Calculated properties

Formula, System, Functional, Remark, Stable charge with the Fermi level at the VBM of GaN [e], Stable charge with the Fermi level at the CBM of GaN [e]
H-decorated V_N near the interface between Al2SiO5 and GaN(0001), "1.5 Å into the GaN from interface 1, the Ga face, (0001), of GaN against Al2SiO5", HISS, one site in one model; shallow levels aren't counted; the passivant doesn't stay bonded at the defect; includes a wider rearrangement of the stack; its depth differs with its charge, 4, 0.00